First-principles data

| Crystal | System | Theory | Remark | ¹⁷O quadrupolar coupling constant C_Q [MHz] |
|---|---|---|---|---|
| amorphous InGaZnO4 of low density (4.75 g/cm³) | O atom (bonded to 1 In and 3 Zn; 3.75 Å from the defect) at interstitial H (charge +1; as a hydroxyl; nearest metals Zn at 2.4 Å, Zn at 2.4 Å, Ga at 2.7 Å, In at 2.9 Å and Zn at 3.4 Å) | HSE06 on r2SCAN geometries | such values missed their lab check; a learned potential made the glass | -2.77 |